First-principles data

r2SCAN+SOC gives ZrAsS [C2/m] a density of states within about 0.4 eV of the Fermi energy of 0.172 states/eV per atom.
DFT-PBEsol gives a neutral Cu-on-Cd antisite in YbCu4Cd [F-43m] (24-atom cell) a density of states within about 0.4 eV of the Fermi energy of 0.473 states/eV per atom.